Calculated properties

Compound & Space group & System & Method & E_f [eV per atom] & measured \\
\hline
TaSn2CoS8 & Pm, No. 6 & - & r²SCAN+rVV10 & -0.65 & - \\
Na2HfBr6 & R-3 & - & r²SCAN+rVV10 & -1.70 & - \\
double perovskite InKCs2F6 & - & - & DFT (r2SCAN) & -3.02 & - \\
Ti2CN & R-3m, No. 166 & - & DFT (r2SCAN) & -1.50 & - \\
spinel MgY2Te4 & - & - & r²SCAN+rVV10 & -1.49 & - \\
AlPd2Ac & Cmcm, No. 63 & - & DFT (r2SCAN) & -0.72 & - \\
CuSrC & C2/m, No. 12 & - & DFT (r2SCAN) & -0.03 & - \\
Co(CN)3 & Fm-3m & - & r²SCAN+rVV10 & 0.29 & - \\
ThPbI6 & P-31c, No. 163 & - & DFT (r2SCAN) & -1.15 & - \\
PtAc2 & Pnma, No. 62 & - & DFT (r2SCAN) & -0.87 & - \\
AlPdSm & Pnma, No. 62 & - & DFT (r2SCAN) & -0.89 & - \\
HgS2O7 & C2/c & - & HSE06+D3 & -1.07 & - \\
Sn2Au11Ba5Cs2 & R-3m, No. 166 & - & DFT (PBE) & -0.63 & - \\
PrPt3P & P4/nmm & - & DFT (r2SCAN) & -1.10 & - \\
Pb2Li4RbCl13 & P1, No. 1 & - & r²SCAN+rVV10 & -1.54 & - \\
KSiN2H & Pca21, No. 29 & - & r²SCAN+rVV10 & -0.84 & - \\
AgLi3Te2 & Ibam, No. 72 & - & DFT (r2SCAN) & -0.91 & - \\
CrSi2 & I4/mmm, No. 139 & - & DFT (PBE) & -0.37 & CrSi2 (P6222): formation enthalpy = -23.1 kcal/mol (298 K) \\
LiMoO6P & Fddd, No. 70 & - & DFT (r2SCAN) & -2.23 & - \\
MoNiB & Pnma & - & DFT (r2SCAN) & -0.40 & - \\
IrThSi3 & I4mm, No. 107 & - & DFT (r2SCAN) & -0.85 & - \\
Ir4K3Ge4 & I-43m, No. 217 & - & r²SCAN+rVV10 & -0.23 & - \\
Bi2Ni3Sb2 & P-3m1, No. 164 & - & DFT (r2SCAN) & -0.14 & - \\
In8Lu2Cs & P4/mmm, No. 123 & spin polarization neglected & DFT (PBE) & -0.23 & - \\
TiSrF6 & R-3, No. 148 & - & DFT (r2SCAN) & -3.93 & - \\
CuPbTlO2 & P21/m, No. 11 & - & r²SCAN+rVV10 & -0.78 & - \\
MgPb2TeO6 & R-3, No. 148 & - & r²SCAN+rVV10 & -1.69 & - \\
HfAlCuSe4 & I-4, No. 82 & - & DFT (r2SCAN) & -0.92 & - \\
In3Pt3Ho3H & P-6, No. 174 & - & DFT (r2SCAN) & -1.05 & - \\
Zn3CuPo4 & P-43m, No. 215 & - & r²SCAN+rVV10 & -0.14 & - \\
CaMo6Se2S6 & R-3 & - & DFT (r2SCAN) & -0.95 & - \\
Hf2TlAsTe2 & P-3m1, No. 164 & - & BEEF-vdW & -0.70 & - \\